{"compound": "OH-terminated 4H-SiC(0001) (one OH per surface Si atom)", "system": "band of the bend of OH bonded to Si (mixed with the Si-O stretch of OH bonded to Si; the 4th highest in wavenumber of 4 such; one mode per cell) at the reacting site after the step O-H* + Hf(NMe2)4 → O-Hf(NMe2)3* + HNMe2, in-plane cell area of 1.0 nm²", "method": "r2SCAN+rVV10", "remark": "an idealized termination; the product may have lower forms", "share of the named motion in the band [%]": 67}
{"compound": "clean 2×1-reconstructed Si(001) surface", "system": "band of the rock of GeH2 bonded to Ge (mixed with the wag of H bonded to Ge and Si; rock of GeH2 bonded to two Ge; one mode per cell) at the reacting site after the step Ge2H6(g) → Ge2H5* + H* (at the two atoms of one dimer (bare Ge and bare Ge)), in-plane cell area of 2.4 nm²", "method": "r2SCAN+rVV10", "remark": "the product may have lower forms", "share of the named motion in the band [%]": 33}
{"compound": "pristine Ta(110)", "system": "band of the bend of CH bonded to two C and two Ta (mixed with the C-C stretch of CH bonded to two C and Ta; the 5th highest in wavenumber of 9 such; 2 modes per cell) at the reacting site after the step RuCp2 → Ru(C5H5)* + C5H5*, in-plane cell area of 1.2 nm²", "method": "r2SCAN+rVV10", "remark": "the product may have lower forms", "share of the named motion in the band [%]": 58}
{"compound": "a-SiO2 with 4.1 surface OH sites per nm²", "system": "band of the twist of CH2 bonded to C and N (mixed with the rock of CH3 bonded to C; the lower in wavenumber of 2 such; one mode per cell) at the reacting site before the step O-H* + (O)2Hf(NEtMe)2* → (O)3Hf(NEtMe)* + HNEtMe (earlier: Hf(NEtMe)4 binds at O-H and loses NEtMe as HNEtMe, then the grafted group loses NEtMe as HNEtMe to another O-H), in-plane cell area of 1.5 nm²", "method": "r2SCAN+rVV10", "remark": "one small patch, and a learned potential made the glass", "share of the named motion in the band [%]": 74}
{"compound": "pristine Ru(0001)", "system": "band of the skeletal bend at N bonded to two C and two Ru (mixed with the antisymmetric Ru-N stretch of N bonded to two C and two Ru; the 2nd highest in wavenumber of 3 such; one mode per cell) at the reacting site before the step NMe2* → MeN=CH2* + H* (earlier: NMe2 is adsorbed alone), in-plane cell area of 1.0 nm²", "method": "r2SCAN+rVV10", "share of the named motion in the band [%]": 37}
{"compound": "clean bixbyite In2O3(111)", "system": "band of the In-O stretch of O bonded to In and Mo (2 modes per cell) at the reacting site after the step MoO2Cl2 → MoO2Cl* + Cl*, in-plane cell area of 1.8 nm²", "method": "r2SCAN+rVV10", "remark": "other bonds also changed, which the equation doesn't show; noisy force constants; the product may have lower forms; less sure, as it couples to atoms that were held", "share of the named motion in the band [%]": 74}
{"compound": "OH-terminated α-Al2O3(0001) with 15.3 bridging OH nm⁻²", "system": "band of the symmetric Mo-F stretch of F bonded to Mo (mixed with the Al-O stretch of OH bonded to two Al; bend of OH bonded to two Al; one mode per cell) at the reacting site before the step O-H* + O-MoF5* → (O)2MoF4* + HF (earlier: MoF6 binds at O-H and loses F as HF), in-plane cell area of 1.4 nm²", "method": "r2SCAN+rVV10", "remark": "less sure, as it couples to atoms that were held", "share of the named motion in the band [%]": 33}
{"compound": "Ir(111), with a quarter layer of O in fcc hollows (2×2)", "system": "band of the bend of CH bonded to two C and Pt (mixed with the C-C stretch of CH bonded to two C and Pt; the 3rd highest in wavenumber of 6 such; one mode per cell) at the reacting site after the step Pt(MeCp)Me3 → C9H15Pt* + H* (Pt(MeCp)Me3 dissociates at a C-H bond of the ring's methyl), in-plane cell area of 1.0 nm²", "method": "r2SCAN+rVV10", "remark": "the product may have lower forms", "share of the named motion in the band [%]": 54}